Calculations on an In vacancy near the interface of Al2O3 on cation-terminated In0.5Ga0.5As(001) (9.3 Å into the In0.5Ga0.5As from interface 2, the lower cation-terminated (001) face of In0.5Ga0.5As against Al2O3, at a site bonded to 4 As) with r²SCAN (remark: one site in one model; the defect moves or rebonds away from this site; the same calculation in HSE06 missed its lab check) yield a U_eff (q = +2) of -0.35 eV.

Calculations on the oxygen interstitial (O_i) in the vicinity of the SiO2–4H-SiC(11-20) interface (on the amorphous SiO2 side of interface 2 at 0.4 Å, 1 C + 2 Si neighbours in the 0 state and 2 Si in the -2 state) with r²SCAN (remark: one site in one model; its rebonding leaves an atom further out short of a bond; its depth differs with its charge; the same calculation in HSE06 missed its lab check) yield a U_eff (q = -1) of 0.39 eV.